Simulation summary

WC predicts that YBiS [P4/nmm, tetragonal] (remark: doubtful: it includes the strain energy of another functional's geometry) has a ΔHf of -1.3 eV atom⁻¹.
PBEsol+D3(BJ) predicts that In2Al3BN6 [R3, rhombohedral] (remark: doubtful: it includes the strain energy of another functional's geometry) has a ΔHf of -0.9 eV atom⁻¹.